1. MgBiAsO4 (Cm, No. 8): PBEsol (remark: doubtful: the cell and its end members may not have kept one structure) ΔE_mix vs. C2/m MgBi2O4 and C2/m MgAs2O4 23.62 meV atom⁻¹